Simulation summary

Formula  Symmetry  Method  Formation energy from the elements [eV atom⁻¹]  experiment
InAs  Immm  PET-MAD-S 1.6 (machine-learned potential)  -0.1  InAs (F-43m): formation enthalpy = -58.6 kJ/mol (298 K)